DFT results

[B3LYP-D4/C-PCM with no outer waters] aqueous [Cu(NO3)3]²⁻, distorted trigonal planar, singlet, ligand bound by 3 O; ligand, in any protonation state: nitrate: shortest Cu–O_lig distance = 2.001 angstrom, longest Cu–O(L) distance = 2.191 angstrom